Simulation summary

formula	symmetry	case	theory	remark	result
monoclinic Sn2Zr2S7Se	Cm	-	HSE06	-	computed minimum direct energy gap 1.070 eV
monoclinic Zn2Cu4SiGeSe6Te2	Pm	[010], [100] shear strain component = +3.6%	HSE06	-	computed minimum direct energy gap 0.882 eV; E_strain 3.118 meV/atom; shear stress 1.195 GPa
monoclinic C18Br2F10N2S2	P21/c	at 4 GPa	rVV10	-	computed minimum direct energy gap 1.684 eV
tetragonal ordered AlP0.2Sb0.8	I-4	at 3 GPa	LDA	-	computed minimum direct energy gap 1.470 eV
MgAg2F8	I422	-	PBEsol	-	computed minimum direct energy gap 1.106 eV
GaCl3	P-1	-	DSH	-	computed minimum direct energy gap 7.705 eV; median photon energy of the optical transitions 13.23 eV
orthorhombic Sc2S2Te	Immm	-	HSE06	-	computed minimum direct energy gap 2.204 eV; reciprocal of the direction-averaged inverse hole effective mass 0.287 m₀
tetragonal ZrLi4S4	I-42m	-	HSE06	-	computed minimum direct energy gap 4.371 eV; reciprocal of the direction-averaged inverse hole effective mass 1.573 m₀
Pb7SnSe8	Fm-3m	-	GW (G₀W₀@r2SCAN)	-	computed minimum direct energy gap 0.173 eV
monoclinic Zn2HgMg3S6	Cm	-	HSE06	-	computed minimum direct energy gap 2.938 eV
rhombohedral ZrIn3La3Te8	R-3m	-	r2SCAN	doubtful: the gap is so narrow that the bands may be crossed or inverted	computed minimum direct energy gap 0.073 eV
triclinic Hg2PbZn3S6	P1	-	HSE06	-	computed minimum direct energy gap 2.124 eV; Voigt–Reuss–Hill shear modulus 16.40 GPa; Young's modulus E in the Hill approximation 45.08 GPa; νH 0.374; isotropic aggregate VP 3.764 km s⁻¹; speed of sound (shear waves, polycrystal) 1.688 km s⁻¹
half-Heusler TiCoSb	F-43m	-	PBE0	-	computed minimum direct energy gap 3.271 eV
tetragonal Cd3Be2SSe4	I-4m2	-	B3PW91	-	computed minimum direct energy gap 2.286 eV
tetragonal Cd5OS4	I-4m2	-	LDA	-	computed minimum direct energy gap 0.741 eV
monoclinic C5H5ClIN	P21/m	[001] axis strained uniaxially by -2.25%	r2SCANh	-	computed minimum direct energy gap 3.046 eV
tetragonal Mg2Pb2SSe3	P4mm	biaxial ε∥ = +1.5%, (110) plane	M06-SX	-	computed minimum direct energy gap 1.778 eV
monoclinic CuBSSe	Cc	-	HSE06	-	computed minimum direct energy gap 2.393 eV; reciprocal of the direction-averaged inverse hole effective mass 0.385 m₀
Li9BiSb2	Immm	+1.5% biaxial strain in the (001) plane	LDA	-	computed minimum direct energy gap 0.741 eV
C2H6Zn	P21/c	-	HSE06+D3	-	computed minimum direct energy gap 5.671 eV
monoclinic C2H4Sb4	Cc	-	rVV10	-	computed minimum direct energy gap 1.155 eV
orthorhombic SnCoCuSe4	Imma	-	SCAN+rVV10	-	computed minimum direct energy gap 0.304 eV
rhombohedral Rh3Li2NaS6	R-3	-	r2SCAN	-	computed minimum direct energy gap 1.274 eV
orthorhombic C7H9N	Fdd2	-	M11	-	computed minimum direct energy gap 10.22 eV
tetragonal MoBaS4	I41/a	-	HSE03	-	computed minimum direct energy gap 1.759 eV
orthorhombic Ga5Sb2AsTe3	Pmm2	-	r2SCAN	doubtful: the gap is so narrow that the bands may be crossed or inverted	computed minimum direct energy gap 0.209 eV
BiNS2F6	Cmmm	-	HSE06+D3	-	computed minimum direct energy gap 3.063 eV
Ba4SbTe2Br	I4/mmm	-	PBEsol0	-	computed minimum direct energy gap 1.849 eV
tetragonal TiCdN2	I41/amd	lattice parameters set to CdHfN2 values	HSE06	-	computed minimum direct energy gap 1.734 eV
hexagonal lanthanum oxysulfide	P-3m1	[1-100] axis strained uniaxially by -3%	rVV10	-	computed minimum direct energy gap 2.829 eV
tetragonal TaPb2ScO6	P4/mbm	-3% [100] uniaxial strain, lateral dimensions fixed	sX-LDA	-	computed minimum direct energy gap 2.308 eV
NaTaF6	P42/mcm	-	HSE06	-	computed minimum direct energy gap 8.488 eV; stiffness matrix element C11 47.38 GPa; stiffness matrix element C12 15.23 GPa; stiffness matrix element C13 13.75 GPa; stiffness matrix element C33 38.71 GPa; stiffness matrix element C44 -2.55 GPa